We ran DFT (r2SCAN) on rhombohedral Ba<sub>2</sub>LaTaO<sub>6</sub> (R-3) (biaxially strained by -3% in the (0001) plane, cell otherwise fixed) and found that its ⟨d<sub>NN</sub>⟩ is 2.139 angstrom, its minimum first-shell distance around O is 1.974 angstrom and its maximum first-shell bond length around oxygen is 1.974 angstrom. We ran SOGGA11 on FeCoGa2 (C2/m) and found that its net magnetization is 0.08 μ_B/atom.